monoclinic Ge3 Mo1 Si1 Ti1 (space group C2) was studied in r²SCAN, where its density of states within about 0.4 eV of the Fermi energy equals 0.400 states/eV per atom and its maximum zone-centre vibrational frequency of the computational cell equals 352.9 1/cm.